First-principles data

Crystal & Space group & Case & Functional & Remark & Result \\
\hline
Cu$_2$SrSiS$_4$ & No. 121 & (100) surface, film 12.3 angstroms in thickness & SG4 & - & ionization potential 4.67 eV \\
Ag$_2$BaSiSe$_2$Te$_2$ & No. 42 & - & r2SCAN & - & volume 29.3 Å³/atom \\
NiCa$_2$C$_2$ & No. 164 & (010) surface, film 6.6 angstroms in thickness & r2SCAN & - & calculated band gap 0.00 eV \\
Al$_6$PtNi$_3$Ru$_2$ & No. 123 & Ge on the Al site (Ge$_{\mathrm{Al}}$) (site 1 of 3), Ge doping level: 8.33% & r2SCAN-L & - & density of states within about 0.4 eV of the Fermi level 0.438 states/eV per atom \\
AlAu$_2$Zr$_3$ & No. 227 & Sc on the Zr site (Sc$_{\mathrm{Zr}}$), 1 out of 12 & r2SCAN+D3(BJ)-ATM & - & substitution energy -0.45 eV \\
AgPt$_9$V$_2$ & No. 123 & neutral Pt vacancy (Vac$_{\mathrm{Pt}}$) (site 2 of 4), pure-element reservoirs, 24-atom supercell & r2SCAN & - & formation energy 1.68 eV \\
PdAg4Zn5 & P4/mmm & - & mTASK & - & density of states within about 0.2 eV of the Fermi level 0.263 states/eV per atom \\
UCdO4 & Cmmm & - & HSE06 & - & calculated band gap 3.93 eV \\
Al$_2$Sc$_2$La & No. 127 & - & PBEsol & without LO-TO splitting & highest zone-center phonon 305 cm-1 \\
RhCaN & No. 123 & C on the N site (C$_{\mathrm{N}}$), 1 out of 8 & HSE06 & - & density of states within about 0.4 eV of the Fermi level 0.320 states/eV per atom \\
LuLi$_2$KSb$_2$ & No. 164 & (11-20) surface, film 4.6 angstroms in thickness & HSE06 & - & calculated band gap 1.52 eV \\
Al$_4$Ga$_2$N$_3$As$_3$ & No. 156 & Si on the Al site (Si$_{\mathrm{Al}}$) (next to 4 As), 1 out of 12 & PET-MAD-S 1.6 (machine-learned potential) & - & substitution energy 0.67 eV \\
AlGa$_5$P$_5$As & No. 156 & Sn on the P site (Sn$_{\mathrm{P}}$) (site 1 of 5), 1 out of 15 & HSE06 & doubtful: it includes the strain energy of another functional's geometry & substitution energy 2.41 eV \\
SnVNbTi & No. 216 & neutral Nb-on-Ti antisite (Nb$_{\mathrm{Ti}}$), simulation box of 32 atoms & BEEF-vdW & doubtful: the moment doesn't fit the electron count, so bands are partly filled on this k-mesh & net spin moment of the cell 1.331 μB; largest spin moment on one atom 1.166 μB \\
Y8Sb3Te4S & R-3m & Mn substituting for Sb, 1 in 6 & r2SCAN & doubtful & substitution energy 4.46 eV \\
CuSiO$_3$ & No. 51 & P on the Si site (P$_{\mathrm{Si}}$), P doping level: 25% & HSE06+D3(BJ) & not the ground state & net spin moment of the cell 3 μB \\
Pd4Ag5 & I4/mmm & - & SOGGA & - & density of states within about 0.2 eV of the Fermi level 0.458 states/eV per atom \\
BaPdGeSi2(100) surface & I4mm, tetragonal & slab thickness = 4.4 Å & r2SCAN & - & mean distance to the nearest neighbour 2.626 Å; distance between the film's outermost nuclei 2.893 Å; shortest distance between two atoms 2.364 Å \\
CuNiZr$_2$ & No. 11 & (010) surface, film 4.1 angstroms in thickness & mBEEF & - & work function 3.89 eV \\
Mo$_2$V$_7$ & No. 12 & (001) surface, film 8.5 angstroms in thickness & r2SCAN & - & mean distance to the nearest neighbour 2.515 Å; distance between the film's outermost nuclei 7.248 Å; shortest distance between two atoms 2.467 Å \\
hexagonal GaInO$_3$ & No. 194 & Br on the O site (Br$_{\mathrm{O}}$) (3-fold site), 1 out of 18 & r2SCAN & - & lattice constant a 3.468 Å; lattice constant c 11.87 Å; mean distance from the doped site to its 3 nearest neighbours 2.394 Å; change in volume per atom 6.710 % \\
Ba3Mg4La & P4/mmm & (110) surface, 5.9 Å film & PBEsol & - & calculated band gap 0.00 eV \\
Ni$_3$Ru$_4$Mo & No. 25 & - & r2SCAN & - & volume 12.7 Å³/atom \\
Al$_2$ScSi & No. 123 & Ge on the Al site (Ge$_{\mathrm{Al}}$), 1 out of 16 & MACE-MPA-0 (machine-learned potential) & - & substitution energy 0.23 eV \\